We ran GGA-PBEsol on anatase-type TiO₂ doped with 1 Ti-site In and 1 O-site Cl per 16 formula units (lowest-energy configuration found, zero stress, space group Pm) (remark: not checked against measurements) and found that its calculated bandgap is 2.15 eV.

When polar orthorhombic (Pca21) Hf0.5Zr0.5O2 with Sr on 6.25% of the cation sites and W on 6.25% of the cation sites (stress-free, one quasi-random Hf14Zr14Sr2W2O64 cell, single domain, axis 1 the long one and 3 along the polarization as counted from fluorite) is calculated with r²SCAN (remark: not checked against measurements), the stiffness matrix element C11 is 274 GPa, the stiffness matrix element C22 is 357 GPa, the stiffness matrix element C33 is 356 GPa, the stiffness matrix element C23 is 117 GPa, the stiffness matrix element C13 is 82 GPa and the stiffness matrix element C12 is 104 GPa.

We ran HSEsol on F on O's site next to La on Zr's site in ZrSiO4 [I41/amd] (in its lowest form at each charge) (remark: not checked against measurements) and found that its trap level E_t − E_v (0/+) is 0.22 eV, its pressure coefficient of ε(+1/0) − E_V is -6 meV/GPa and its pressure derivative of the (+1/0) level depth below the conduction-band minimum is 31 meV/GPa.

When an O atom (bonded to 1 In and 3 Zn at 1.93 to 2.17 Å) in amorphous In-Ga-Zn oxide (In:Ga:Zn = 2:1:3) (defect-free, quenched sample 4) is calculated with r²SCAN (remark: such values missed their lab check; a learned potential made the glass), the C_Q (e²qQ/h) of ¹⁷O is -1.24 MHz and the EFG tensor asymmetry is 0.73.